Within ωB97X-D3(BJ), TaI5 + SiF2 → Ta(SiF2I)I4 (insertion, gas phase) (remark: the bond is only partly broken in the product) is found to have a change in entropy from reactants to products at 298 K and 1 bar of -174.4 J/(mol K) and a vibrational zero-point term in ΔrH of 7.5 kJ/mol. Within ωB97X-D3(BJ), MoO2Br2 + SiF2 → MoO2(SiBrF2)Br (insertion, gas phase) (remark: a species has a lower, rearranged form) is found to have a change in entropy from reactants to products at 298 K and 1 bar of -155.3 J/(mol K) and a vibrational zero-point term in ΔrH of 6.4 kJ/mol. Within ωB97X-D3(BJ), the gas-phase ligand exchange ZnCl2 + Zn(C2H5)2 → Zn(C2H5)Cl + Zn(C2H5)Cl is found to have a change in entropy from reactants to products at 298 K and 1 bar of 12.8 J/(mol K) and a vibrational zero-point term in ΔrH of 2.0 kJ/mol. the vapor-phase conversion of MoOCl4 and Al(C2H5)3 into MoO(C2H5)Cl3 and Al(C2H5)2Cl by exchange of ligands was studied in ωB97X-D3(BJ), where its change in entropy from reactants to products at 298 K and 1 bar equals 5.4 J/(mol K) and its vibrational zero-point term in ΔrH equals 5.5 kJ/mol.